Simulation summary

PBE run on ordered Ga0.125Al0.875N (P3m1, #156), pressurized to 1.5 GPa finished: m_e* = 0.31 m_0
PBE+D3(BJ) run on BaO (P4/nmm), on the lattice of PbO finished: m_e* = 0.46 m_0 [lab value: unstrained BaO (phase not stated): electron mass 0.86 m_e (500 to 700 K, polaron, Hall mobility)]
r2SCAN+D3(BJ) run on AsI3 (R-3) finished: m_e* = 0.69 m_0
PBEsol run on ordered Mg0.125Zn0.875O (P3m1, #156) finished: m_e* = 0.17 m_0
PBEsol run on YInAlN3 (P3m1) finished: m_e* = 0.43 m_0
LDA run on Ba4HfO12Zr3 (Im-3m, #229), +2% equibiaxial strain in (001) finished: m_e* = 0.47 m_0
PBEsol run on Pb3ZrTi2O9 (Cmmm), at 7.5 GPa finished: m_e* = 0.66 m_0
PBE run on Pb2ZrTiO6 (Pmm2) (remark: doubtful) finished: m_e* = 1.18 m_0
PBEsol run on titanium orthosilicate (TiSiO4) (F-43m, #216), pressurized to 6 GPa finished: m_e* = 3.26 m_0
GFN1-xTB (tight binding) run on AlB6N7 (Fmm2, #42), pressurized to 4 GPa finished: m_e* = 0.76 m_0
PBEsol run on SnSi3O8 (C2) finished: m_e* = 0.83 m_0
GLLB-SC run on C2N2S2Sr (C2/c, #15) (remark: doubtful) finished: m_e* = 1.71 m_0
RPBE run on scandium orthoaluminate (ScAlO3) (R3c, #161) (remark: doubtful) finished: m_e* = 2.82 m_0
PBE run on Ba2O9SrTi3 (Amm2, #38) finished: m_e* = 0.65 m_0
r2SCAN run on Al2O7Sn2 (C2/m, #12) finished: m_e* = 0.33 m_0
r2SCAN run on AsIMg2 (R3m, #160) finished: m_e* = 0.20 m_0
PBE run on HfO6Pb2Zr (P4/mmm, #123) (remark: doubtful) finished: m_e* = 0.28 m_0
mBJ run on Al6PAs4Sb (R3) finished: m_e* = 0.20 m_0
PBEsol run on HfGe2SiO8 (Pm), on the lattice of HfTi2SiO8 finished: m_e* = 0.32 m_0
r2SCAN+D3(BJ) run on α-beryllium dichloride, +2% equibiaxial strain in (100) finished: m_e* = 0.65 m_0
PBE run on MgZn7S8 (P3m1) finished: m_e* = 0.18 m_0
PBEsol run on HfO6Pb2Ti (Pmm2, #25) (remark: doubtful) finished: m_e* = 1.01 m_0
RPBE run on AgGaSSe (C2), C2 order finished: m_e* = 0.11 m_0
PBEsol run on lead niobate (PbNb2O6) (R3, #146), +1% equibiaxial strain in (0001) (remark: doubtful) finished: m_e* = 3.91 m_0
r2SCAN run on dipotassium monoxide (K2O) (Fm-3m, #225) finished: m_e* = 0.41 m_0
SCAN run on As2Cs2Sn (Ibam, #72) finished: m_e* = 0.21 m_0
PBE+D3(BJ) run on HfS8Sn2Zr (Pm, #6) finished: m_e* = 0.74 m_0
PBEsol+U run on Ba2O6TiZr (P4mm, #99) (remark: doubtful) finished: m_e* = 0.76 m_0
PBE run on Ge3Si3N8 (Pm) finished: m_e* = 0.37 m_0
GLLB-SC run on ordered In0.5Ga1.5O3 (Cm, #8), -3% strain along the [100] axis, no transverse cell relaxation finished: m_e* = 0.27 m_0
r2SCAN run on Ba2O9Sn3Sr (P4/mmm, #123) finished: m_e* = 0.21 m_0
r2SCAN run on Ba2O6SnTi (Amm2, #38) finished: m_e* = 0.44 m_0